Computed values

Within LDA, the (001) surface of YNbO4 (P2/c) (10.5 Å film) is found to have a CBM depth below vacuum of 3.8 eV. A (110)-oriented surface of chalcopyrite copper indium diselenide (I-42d) (4.1 Å thick layer) was studied in GGA-PBE, where its CBM depth below vacuum equals 4.1 eV. Experimentally, CuInSe2 (I-42d) has an electron affinity of 4.58 eV. Within PBE0@PBE, a two-dimensional crystal of BN (boron nitride) (P-6m2) (2 ML) (remark: doubtful) is found to have a CBM depth below vacuum of 0.7 eV. Experiment gives BN (cubic, F-43m) an electron affinity of -0.3 eV. A (110)-oriented surface of rocksalt sodium hydride (6.8 Å thick layer) was studied in GGA-PBEsol, where its CBM depth below vacuum equals 1.3 eV. The (110) surface of CsKS (F-43m) (13.7 Å film) was studied in r²SCAN, where its CBM depth below vacuum equals 1.1 eV. A (010)-oriented surface of γ-yttrium disilicate (10.8 Å thick layer) was studied in LDA, where its CBM depth below vacuum equals 2.7 eV. Within r²SCAN, a (101)-oriented surface of cooperite (platinum(II) sulfide) (9.0 Å thick layer) is found to have a CBM depth below vacuum of 5.1 eV. Within r²SCAN, a (001)-oriented surface of Sc4YN5 (I4/m) (4.6 Å thick layer) is found to have a CBM depth below vacuum of 2.3 eV.